Q: What does r2SCAN+rVV10 give for AlCl3 on a fluorinated bixbyite Y2O3(111) slab with 3.1 F in bridging sites per nm² (molecularly adsorbed at 0.52 per nm²)?
A: The length of the shortest adsorbate-to-surface Cl-Y bond is 2.87 Å, the length of the shortest adsorbate-to-surface Al-O bond is 1.74 Å and the largest-magnitude change in Al-Cl bond length on adsorption (signed) is 0.145 Å.